compound & symmetry & method & remark & result & lab value \\
\hline
pyrite cobalt disulfide & - & r²SCAN & - & C33 182 GPa & - \\
thallium chloride (TlCl) & Pm3̄m & PBEsol & of the electrons alone, at long wavelengths & RI 2.42; birefringence magnitude 0.000 & refractive index 2.247 (at 589 nm, 298 K) \\
titanium tetrachloride (TiCl₄) & P2₁/c & HSE06+D3 & - & theoretical minimum direct energy gap 4.75 eV & - \\
palmierite-type strontium phosphate & - & r²SCAN & - & shear modulus of a randomly oriented polycrystal 49.5 GPa; C12 65.7 GPa; C13 54.7 GPa; C44 47.3 GPa; C66 46.7 GPa & - \\